Computed values

Compound	Symmetry	System	Theory	Remark	Result
Al3PAs2	Cmc21	(110) surface, 11.9 Å film	TPSS	-	E_vac − E_CBM 3.8 eV
BiMnSe3	P21/m	(010) surface, 12.7 Å film	LDA	doubtful: it includes the strain energy of another functional's geometry	surface energy σ 0.4 J/m2
HfTi3Ga2 (110) surface	Pmc21	slab thickness = 9.5 Å	HSE06	doubtful: it includes the strain energy of another functional's geometry	surface energy σ 2.1 J/m2
BaFe2C2	I4/mmm	neutral Fe vacancy, 25-atom cell, chemical potentials of the pure elements	HSE06	doubtful: it includes the strain energy of another functional's geometry	formation energy E_f 1.0 eV
Ta2Nb2CN3 (11-20) surface	P-3m1	slab thickness = 4.6 Å	r2SCAN	-	electron work function 4.1 eV
SrTeO4	-	thin (100)-oriented layer, thickness ≈ 8 Å	HSE06	-	E_vac − E_CBM 4.7 eV
RbKC2O2	Cmcm	-	WC	-	calculated band gap Eg 2.2 eV
Sc2RuPd	P4/mmm	-	PET-MAD-S 1.6 (machine-learned potential)	-	heat of formation -0.9 eV/atom
Y2ZrSb3	I4/mmm	-	r2SCAN	-	density of states within about 0.2 eV of the Fermi energy 0.362 states/eV per atom
Sc4C2SSe	P-6m2	-	MACE-MPA-0 (machine-learned potential)	-	volume per atom 16 A^3/atom
Pb3SSe2	P21/m	(100) surface, 14.8 Å film	r2SCAN	-	E_vac − E_CBM 3.9 eV
Ag3In5Sn	Cm	neutral Ag-on-In antisite (site 3 of 5), 27-atom host supercell	PBEsol	-	density of states within about 0.4 eV of the Fermi energy 0.391 states/eV per atom
NaH2I	P21/m	freestanding sheet, 3L	r²SCAN+D3(BJ)	-	ionisation energy 6.2 eV
Mn6CN2	P-31m	-	r2SCAN	doubtful	volume per atom 10 A^3/atom
Nb8V2Mo	C2/m	-	MACE-MPA-0 (machine-learned potential)	-	G_VRH 29.78 GPa; isotropic Young's modulus in the Voigt–Reuss–Hill (VRH) scheme 84.56 GPa; Hill-averaged Poisson ratio 0.420; longitudinal sound velocity vl (polycrystalline) 5.104 km s⁻¹; polycrystalline transverse sound velocity 1.897 km s⁻¹; θD from the mean sound velocity 248.5 K
Hf3SnO8	P2	-	TPSS	doubtful	hole effective mass mh* harmonically averaged over directions 2.233 m_0